DFT results

When HfZrO2 [P321] is calculated with DFT (LDA), the N(E) within ~0.4 eV of EF is 0.085 states/eV per atom. We ran DFT-PBEsol on B2PAs [Pmc21] ((001) plane strained biaxially by +1.2%) and found that its calculated minimum direct band gap is 0.926 eV.